Calculated properties

Q: What does RPBE//rev-vdW-DF2 give for adsorbed CH3CH2O on a molybdenum (110) surface already covered with 1.7 ethylbenzene molecules per square nanometer (1.75 nm² cell, PhEt: ethylbenzene) (remark: the same calculation in rev-vdW-DF2 missed its lab check on clean surfaces; the search may have missed a lower arrangement of the layer)?
A: The formation energy (against CH4(g), H2O(g) and H2(g)) is 1.32 eV.

Task: estimate the LAK on r²SCAN geometries result for an O atom (bonded to 1 Ga and 2 Zn; 3.27 Å from the defect) at an O vacancy (charge 0; the missing O was bonded to 3 Ga; nearest metals Ga at 1.5 Å, Ga at 1.9 Å, Ga at 2.2 Å, Ga at 3.1 Å and Zn at 3.4 Å) in amorphous ternary oxide containing gallium and zinc in a mole ratio of 2 to 1 (remark: such values missed their lab check; a learned potential made the glass; includes a lasting rearrangement of the glass).
Answer: quadrupole coupling C_Q of ¹⁷O 4.15 MHz